crystal; case; method; remark; reaction energy ΔE for taking up the ligand [eV]
am-Al₂O₃ with 7.2 F per nm² of surface; reaction Al(py)* + pyridine(g) → Al(py)2* (py = pyridine) at a top Al atom (originally bonded to 2 O and 2 F), 1.11 nm² supercell; ωB97M-V//r²SCAN+rVV10; "not checked against measurements; a state may be metastable; crowded by its periodic images; one patch of a glass that a learned potential made; the surface is metastable, as it has a lower form"; -0.81